Simulation summary

1. NbCrC$_{2}$ in P$\bar{6}$m2: PET-OMat-S (machine-learned potential) lowest optical-branch frequency at the BZ center (negative for an imaginary mode) 240.3 cm-1
2. WBaO$_{3}$ in Pm$\bar{3}$m: r2SCAN lowest optical-branch frequency at the BZ center (negative for an imaginary mode) 127.7 cm-1
3. Ge2Si in I-4m2, -1% biaxial strain in the (001) plane: Tersoff (force field) lowest optical-branch frequency at the BZ center (negative for an imaginary mode) 138.0 cm-1
4. 2H-tungsten diselenide, +3.6% (0001) biaxial strain: PBE+D3(BJ) lowest optical-branch frequency at the BZ center (negative for an imaginary mode) 24.36 cm-1
5. HgCdS$_{2}$ in P$\bar{4}$m2, -1% [110] uniaxial strain: Stillinger-Weber (force field) lowest optical-branch frequency at the BZ center (negative for an imaginary mode) 102.5 cm-1
6. HfTiS4 in Pc: PET-OMat-S (machine-learned potential) lowest optical-branch frequency at the BZ center (negative for an imaginary mode) 76.93 cm-1
7. NaLaZr2O6 in Imm2, +2% uniaxial strain along [010], other dimensions held: PBEsol lowest optical-branch frequency at the BZ center (negative for an imaginary mode) -37.43 cm-1, average electronic part of the relative permittivity 4.835, orientationally averaged refractive index in the long-wavelength limit 2.199
8. ZrCoLa$_{2}$O$_{6}$ in P4/mmm: MACE-MPA-0 (machine-learned potential) lowest optical-branch frequency at the BZ center (negative for an imaginary mode) -160.4 cm-1
9. TlInNSb in P3m1: PBE+D3(BJ) lowest optical-branch frequency at the BZ center (negative for an imaginary mode) 26.87 cm-1
10. theta-TaN in P-6m2, -3% biaxial strain in the (0001) plane, other dimensions held: PBEsol lowest optical-branch frequency at the BZ center (negative for an imaginary mode) 581.1 cm-1
11. Ta$_{2}$HfC$_{3}$ in P$\bar{3}$m1: SevenNet-0 (machine-learned potential) lowest optical-branch frequency at the BZ center (negative for an imaginary mode) 88.01 cm-1
12. wurtzite AlAs in P63mc: PBEsol lowest optical-branch frequency at the BZ center (negative for an imaginary mode) 66.82 cm-1
13. GaAl$_{2}$InP$_{3}$Sb in P1: SevenNet-l3i5 (machine-learned potential) lowest optical-branch frequency at the BZ center (negative for an imaginary mode) 70.25 cm-1
14. AgLi$_{2}$ in P6/mmm, in the unit cell of Li$_{2}$Pt: PBEsol lowest optical-branch frequency at the BZ center (negative for an imaginary mode) -87.47 cm-1
15. Zn$_{2}$SeTe in P$\bar{4}$m2: PBEsol lowest optical-branch frequency at the BZ center (negative for an imaginary mode) 56.75 cm-1
16. AlGa$_{2}$PAs$_{2}$ in P3m1, -1% (0001) biaxial strain: PBE lowest optical-branch frequency at the BZ center (negative for an imaginary mode) 59.81 cm-1
17. inverse perovskite PbCa$_{3}$O: rSCAN (remark: doubtful: the differences between the cells may be largely numerical noise or rounding) lowest optical-branch frequency at the BZ center (negative for an imaginary mode) 71.50 cm-1
18. CuTi$_{3}$ in Pm$\bar{3}$n: PBEsol lowest optical-branch frequency at the BZ center (negative for an imaginary mode) 131.1 cm-1
19. Al$_{6}$P$_{2}$As$_{3}$Sb in Cm, -0.8% [001] uniaxial strain: PBE lowest optical-branch frequency at the BZ center (negative for an imaginary mode) 72.34 cm-1
20. TiVN$_{2}$ in P$\bar{3}$m1: LDA lowest optical-branch frequency at the BZ center (negative for an imaginary mode) 250.7 cm-1
21. sodium antimonide (Na$_{3}$Sb) in Fm$\bar{3}$m, in the unit cell of Na$_{3}$As: MACE-MPA-0 (machine-learned potential) lowest optical-branch frequency at the BZ center (negative for an imaginary mode) 120.1 cm-1
22. GaSc4N5 in R-3m: PBE lowest optical-branch frequency at the BZ center (negative for an imaginary mode) 92.20 cm-1, average electronic part of the relative permittivity 10.49, orientationally averaged refractive index in the long-wavelength limit 3.239
23. Ge$_{3}$Si in P3m1, -0.75% (0001) biaxial strain: PBEsol lowest optical-branch frequency at the BZ center (negative for an imaginary mode) 49.37 cm-1
24. In$_{4}$SbP$_{3}$ in P$\bar{4}$3m, +2.4% (001) biaxial strain: GFN1-xTB (tight binding) lowest optical-branch frequency at the BZ center (negative for an imaginary mode) 28.78 cm-1